| crystal | space group | system | method | remark | total silver spin population [electrons] | total oxygen spin population [electrons] | total zirconium spin population [electrons] |
|---|---|---|---|---|---|---|---|
| monoclinic ZrO2 | P21/c | Ag on Zr's site, charge 0, spin 1/2, about C1 symmetry | PBEsol on HSE06 geometries | a lower, rearranged state exists | 0.01 | 1.02 | -0.03 |